Simulation summary

Q: What does r²SCAN give for the (011̄2) PdGeF₆ surface [No. 148]?
A: The ionization potential (IP) is 8.82 eV.

Task: estimate the r²SCAN result for hexagonal manganese monoantimonide.
Answer: shear modulus G 34 GPa and Young modulus 84 GPa

Task: estimate the Boltzmann equation in r²SCAN result for InTa₃O₉ [No. 11].
Answer: ratio of coherence conductivity κ_c to total lattice thermal conductivity κ_L at 300 K (BTE with the r2SCAN functional) 26.98 %, ratio of maximum to minimum directional lattice thermal conductivity at 300 K from the Boltzmann transport equation with the r2SCAN functional 2.12, smallest eigenvalue of the κ_L tensor at 300 K (r2SCAN-BTE) 1.88 W m⁻¹ K⁻¹, mean relative phonon linewidth at 300 K (BTE, r2SCAN) 3.67 % and isotropic average of the lattice thermal conductivity at 300 K at the r2SCAN level 2.79 W m⁻¹ K⁻¹

Q: What does PBE0 give for magnesium aluminum oxide spinel [No. 227]?
A: The ε_∞ is 2.86, the lowest zone-center optical phonon frequency is 267 cm-1 and the highest zone-centre vibrational frequency including the LO shift is 860 cm-1.
In the lab, MgAl2O4 (Fd-3m) shows an electronic permittivity of 3 (square of refractive index).